Calculated properties

1. diamond cubic Si (space group Fd3̄m, cubic), substitutional Fe (FeSi), charge -1, spin 5/2, about Td symmetry, nucleus: Si with 3 Si at 2.34 Å and 1 Fe at 2.39 Å, 2.39 Å from the atom with the most spin, mean of 4 alike: HSE06 site spin magnetisation (Voronoi-cell integration) 0.118 electrons, s-projected spin magnetization within the atom's PAW sphere 0.004 electrons, PAW-sphere p spin population of the atom 0.023 electrons, atomic d spin population ρd (PAW sphere) 0.006 electrons